First-principles data

BLYP gives substitutional Co on the Au site (site 1 of 2) in AuKCl4 [P21/c, No. 14] (substituted fraction x = 1/4) a calculated maximum gap around the Fermi energy of 0.341 eV and a calculated highest occupied to lowest unoccupied eigenvalue gap of 0.217 eV.

r2SCAN meta-GGA gives Bi substituting for Ge (next to 5 Ge, 2 Mo and 3 W) in WMo4Ge10 [Fmmm] (1 in 30) a substitution energy of 2.54 eV.

DFT-LDA predicts that the (11-20) surface of Np2NSb [R-3m] (6.7 Å film) (remark: doubtful: the result may have an error that comes from the set-up or the analysis) has a max. atomic spin moment ms of 2.944 μ_B.

HSE06 hybrid DFT predicts that substitutional Mn on the Li site (site 2 of 2) in GaLi3Cs2O4 [Ibam, No. 72] (substituted fraction x = 1/12) has a calculated highest occupied to lowest unoccupied eigenvalue gap of 0.203 eV, a net magnetic moment of the simulation cell (spin only) of 4 μ_B and a max. atomic spin moment ms of 4.097 μ_B.